Q: What does PBEsol ΔSCF on r2SCAN+rVV10 geometries give for a surface Ti atom (bonded to H and 9 Ti; 0.1 Å below the adsorbate-free surface's top heavy atom; one of 2 alike) beside reacted SiMe3(NMe2) (split into C5H14NSi (on Ti) and H (on Ti)) on bare (0001)-oriented titanium surface (coverage 0.84 per nm²) (remark: its lab check passed, but had no case like this; other products may be lower)?
A: The BE(Ti 2p3/2) relative to the Fermi edge with single-line experimental calibration is 453.67 eV and the Ti 2p3/2 binding energy shift relative to the substrate peak is -0.06 eV.

Task: estimate the HSE06 on r2SCAN geometries result for an In atom (bonded to 5 O at 2.08 to 2.22 Å) (the lower in coupling of 2 such) in non-crystalline In-Zn oxide of metal composition In:Zn = 5:1 (defect-free, quenched sample 5) (remark: such values missed their lab check, which had only other elements; a learned potential made the glass).
Answer: ¹¹⁵In quadrupolar coupling constant C_Q 256 MHz

Q: What does HISS give for C interstitial near the SiO₂/Si₃N₄ interface (1.3 Å into the amorphous SiO2 from interface 2, bonded to 1 N + 1 O + 1 Si at charge +2, bonded to 1 O + 2 Si at charge -2) (remark: one site in one model; one charge is only metastable; the defect moves or rebonds away from this site; its depth differs with its charge; the same calculation in HSE06 missed its lab check)?
A: The thermodynamic transition level ε(+1/0) relative to the valence band maximum of amorphous Si₃N₄ is -0.17 eV.

Task: estimate the r2SCAN+rVV10 result for Na-B co-doped wurtzite ZnO with 8.33% Na and 8.33% B on the cation sites (stress-free, one quasi-random Zn40Na4B4O48 cell) (remark: not checked against measurements).
Answer: c-axis longitudinal acoustic velocity with piezoelectric stiffening 6.16 km/s